Calculated properties

r²SCAN predicts that the (151) Fe$_2$CoSi$_3$ surface in Cmmm, No. 65 has a surface energy of 1.60 J/m². r²SCAN predicts that the (10-14) Ba$_2$BiNbO$_6$ surface in R-3, No. 148 has a surface energy of 0.64 J/m². r2SCAN+rVV10 predicts that the (110) surface of PrNiBi in F-43m (no spin) has a surface energy of 1.28 J/m². r2SCAN+rVV10 gives the (210) Sr$_3$LaO$_4$ surface in P4/mmm, No. 123 a surface energy of 0.90 J/m². r²SCAN gives the (100) SnGe$_4$O$_9$ surface in C2, No. 5 a surface energy of 0.84 J/m². GGA-PBEsol gives the (151) surface of W4BeB4 in Cmcm a surface energy of 2.59 J/m². r²SCAN gives the (102) ThMo$_2$O$_8$ surface in P4/mcc, No. 124 a surface energy of 0.29 J/m². r²SCAN predicts that the (10-10) surface of V2W in P-3m1 has a surface energy of 2.84 J/m². r2SCAN+rVV10 gives the (201) Tl$_3$ScIn$_2$Se$_6$ surface in C2/m, No. 12 a surface energy of 0.40 J/m². In the lab, the (111) surface of Si (Fd-3m) shows a surface energy of 1.24 J/m² (single crystal, (111) face, cleavage). r²SCAN gives the (111) diamond cubic Si surface in Fd-3m, No. 227 a surface energy of 1.77 J/m². r²SCAN gives the (111) Sc$_5$SiSb$_4$ surface in Cmcm, No. 63 a surface energy of 0.61 J/m². r2SCAN+rVV10 gives the (112) surface of Ba2MgHgP2F2 in P-4m2 a surface energy of 0.87 J/m².